* AuLi₄ (space group I4/mmm, No. 139): r2SCAN lowest optical phonon at the zone centre (negative if imaginary) 141.9 cm⁻¹
* sodium bisulfide (space group P2₁/m, No. 11), using the NaHSe cell parameters: CAM-B3LYP lowest optical phonon at the zone centre (negative if imaginary) 74.58 cm⁻¹
* L12 Pd3Sn (space group Pm-3m), +3% biaxial strain in the (110) plane: MACE-MPA-0 (machine-learned potential) lowest optical phonon at the zone centre (negative if imaginary) 82.59 cm⁻¹
* Zn2SnS4 (space group I-4): PBEsol lowest optical phonon at the zone centre (negative if imaginary) 90.75 cm⁻¹, mean electronic relative permittivity 6.725, long-wavelength refractive index (mean over directions) 2.593
* AlB2-type vanadium diboride (space group P6/mmm, No. 191), applied [0001]–[1-100] shear of +4.5%: HSE06 lowest optical phonon at the zone centre (negative if imaginary) 444.9 cm⁻¹
* ordered Cd₀.₆₂₅Hg₀.₁₂₅Zn₀.₂₅S (space group P3m1, No. 156): PET-OMAD-S (machine-learned potential) lowest optical phonon at the zone centre (negative if imaginary) 19.06 cm⁻¹, mean lattice thermal conductivity at 300 K 2.757 W/(m K), lattice thermal conductivity across the c axis at 300 K 3.265 W/(m K), lattice thermal conductivity along the c axis at 300 K 1.741 W/(m K), mean lattice thermal conductivity at 300 K with a single isotope of each element 2.820 W/(m K)
* ordered Mg₀.₅Zn₀.₅Te (space group I-42d, No. 122), +0.5% (110) biaxial strain: r2SCAN lowest optical phonon at the zone centre (negative if imaginary) 57.85 cm⁻¹
* RhAg₄ (space group I4/m, No. 87): HISS lowest optical phonon at the zone centre (negative if imaginary) 105.1 cm⁻¹
* Mg₂GaPN₄ (space group Pmn2₁, No. 31), +0.8% (001) biaxial strain: PBEsol lowest optical phonon at the zone centre (negative if imaginary) 148.2 cm⁻¹, mean electronic relative permittivity 4.758, long-wavelength refractive index (mean over directions) 2.181
* Sc₃Zn₂Al (space group P-3m1, No. 164): PET-MAD-S 1.6 (machine-learned potential) lowest optical phonon at the zone centre (negative if imaginary) 90.95 cm⁻¹
* Rb₂CuAuC₄ (space group Pmmm, No. 47), under 1.5 GPa pressure: Hartree-Fock+SOC lowest optical phonon at the zone centre (negative if imaginary) 28.66 cm⁻¹
* Ga₄BAs₅ (space group I-4m2, No. 119), using the Ga₄BP₅ cell parameters: r2SCAN lowest optical phonon at the zone centre (negative if imaginary) 55.27 cm⁻¹
* TiCo₂P₂ (space group P-3m1, No. 164): MACE-MPA-0 (machine-learned potential) lowest optical phonon at the zone centre (negative if imaginary) 139.1 cm⁻¹
* LaPtSn (space group P-6m2, No. 187), -1.2% (11-20) biaxial strain: PET-MAD-S 1.6 (machine-learned potential) lowest optical phonon at the zone centre (negative if imaginary) 55.62 cm⁻¹
* InNbO4 (space group P21212): PBEsol lowest optical phonon at the zone centre (negative if imaginary) 60.38 cm⁻¹, mean lattice thermal conductivity at 300 K 2.156 W/(m K), mean lattice thermal conductivity at 300 K with a single isotope of each element 2.157 W/(m K)
* In₄Al₂N₃P₃ (space group C222, No. 21): MACE-MPA-0 (machine-learned potential) lowest optical phonon at the zone centre (negative if imaginary) 66.23 cm⁻¹